{"formula": "hexagonal RhTaZn", "sg": "P63/mmc, no. 194", "xc": "DFT (r2SCAN)", "mean atomic volume [Å3/atom]": 14.8}
{"formula": "(100) orthorhombic F8Fe2Mn surface", "sg": "Cmmm, no. 65", "xc": "r2SCAN+U", "E_vac − E_VBM [eV]": 5.30}
{"formula": "tetragonal AgAs4GaGe2", "sg": "I-4, no. 82", "xc": "DFT (r2SCAN)", "formation energy per atom [eV/atom]": -0.10}
{"formula": "(100) monoclinic Cr4La4O11 surface", "sg": "Pm, no. 6", "xc": "r2SCAN+U", "surface energy σ [J m⁻²]": 1.47}